[r2SCAN meta-GGA] SnAgSr (space group No. 44): density = 6.379 g/cm³, mean distance to the nearest neighbour = 3.034 Å, lattice constant a = 4.946 Å, lattice constant b = 7.760 Å, lattice constant c = 8.525 Å, mean distance from the Sn site to its 4 nearest neighbours = 2.937 Å
[r2SCAN meta-GGA] ordered Ge0.5Si0.5C (space group No. 160): density = 4.657 g/cm³, mean distance to the nearest neighbour = 1.904 Å, lattice constant a = 3.156 Å, lattice constant c = 15.47 Å, mean distance from the Ge site to its 4 nearest neighbours = 1.960 Å
[r2SCAN meta-GGA] FeTi2H2 (space group No. 139): density = 5.450 g/cm³, mean distance to the nearest neighbour = 2.045 Å, lattice constant a = 2.911 Å, lattice constant c = 11.04 Å, mean distance from the Fe site to its 8 nearest neighbours = 2.554 Å
[r2SCAN meta-GGA] CuAl4 (space group R-3m): density = 3.815 g/cm³, mean distance to the nearest neighbour = 2.669 Å, lattice constant a = 2.799 Å, lattice constant c = 33.00 Å, mean distance from the Cu site to its 6 nearest neighbours = 2.582 Å
[HSE06 hybrid DFT] B2Al2NAs3 (space group C2): density = 4.450 g/cm³, mean distance to the nearest neighbour = 1.881 Å, lattice constant a = 10.41 Å, lattice constant b = 5.021 Å, lattice constant c = 5.015 Å, β of the conventional cell = 116.5 °
[r2SCAN meta-GGA] Nb3Si5As (space group C2): density = 6.148 g/cm³, mean distance to the nearest neighbour = 2.564 Å, lattice constant a = 4.828 Å, lattice constant b = 8.366 Å, lattice constant c = 6.607 Å, β of the conventional cell = 90.20 °
[GGA-PBEsol] La2LuZr3Ga4 (space group C222): density = 7.143 g/cm³, mean distance to the nearest neighbour = 2.798 Å, lattice constant a = 6.130 Å, lattice constant b = 12.45 Å, lattice constant c = 6.124 Å, mean distance from Lu to its 8 nearest neighbours = 2.982 Å
[r2SCAN meta-GGA] Ge3C (space group C2/m): density = 5.637 g/cm³, mean distance to the nearest neighbour = 2.023 Å, lattice constant a = 12.14 Å, lattice constant b = 3.592 Å, lattice constant c = 6.304 Å, β of the conventional cell = 99.85 °
[r2SCAN meta-GGA] AuGaIn2O6 (space group No. 2): density = 8.507 g/cm³, mean distance to the nearest neighbour = 2.011 Å, lattice constant a = 3.235 Å, lattice constant b = 5.326 Å, lattice constant c = 6.859 Å, mean distance from the Ga site to its 6 nearest neighbours = 2.040 Å
[r²SCAN+rVV10] Ni5SbTe2 (space group No. 139): density = 8.236 g/cm³, mean distance to the nearest neighbour = 2.506 Å, lattice constant a = 3.773 Å, lattice constant c = 18.99 Å, mean distance from the Sb site to its 12 nearest neighbours = 2.601 Å
[r2SCAN meta-GGA] Pd3Ag2AuO6 (space group P2/m): density = 8.360 g/cm³, mean distance to the nearest neighbour = 2.045 Å, lattice constant a = 4.485 Å, lattice constant b = 5.390 Å, lattice constant c = 6.953 Å, β of the conventional cell = 101.9 °
[r2SCAN meta-GGA] InHg2AgSe3S (space group No. 8): density = 6.652 g/cm³, mean distance to the nearest neighbour = 2.564 Å, lattice constant a = 8.635 Å, lattice constant b = 8.616 Å, lattice constant c = 7.355 Å, β of the conventional cell = 125.5 °
[r2SCAN meta-GGA] Cu3Ir4Pb2 (space group P-3m1): density = 16.31 g/cm³, mean distance to the nearest neighbour = 2.627 Å, lattice constant a = 4.334 Å, lattice constant c = 8.600 Å, mean distance from the Pb site to its 8 nearest neighbours = 2.729 Å
[r2SCAN meta-GGA] AgPt2Sc (space group No. 123): density = 13.40 g/cm³, mean distance to the nearest neighbour = 2.804 Å, lattice constant a = 3.404 Å, lattice constant c = 5.807 Å, mean distance from the Ag site to its 10 nearest neighbours = 2.840 Å
[r2SCAN meta-GGA] AlAuZnCa (space group No. 36): density = 6.932 g/cm³, mean distance to the nearest neighbour = 2.721 Å, lattice constant a = 4.413 Å, lattice constant b = 10.12 Å, lattice constant c = 7.071 Å, mean distance from the Zn site to its 12 nearest neighbours = 3.046 Å
[GGA-PBEsol] PbCa2S3 (space group No. 164): density = 4.495 g/cm³, mean distance to the nearest neighbour = 2.846 Å, lattice constant a = 4.040 Å, lattice constant c = 10.02 Å, mean distance from the Pb site to its 6 nearest neighbours = 2.952 Å